Computed values

Ba4In3Ga (Pmm2) / r2SCAN / worst-axis ρ0λ 212 ×10⁻¹⁶ Ω m²
Sc5HfP6 (C2/m) / r2SCAN / worst-axis ρ0λ 28.6 ×10⁻¹⁶ Ω m²
InNb3Te3 (P21/m) / r²SCAN+rVV10 / worst-axis ρ0λ 120 ×10⁻¹⁶ Ω m²
La3Si (Cmcm) / r2SCAN / worst-axis ρ0λ 77.9 ×10⁻¹⁶ Ω m²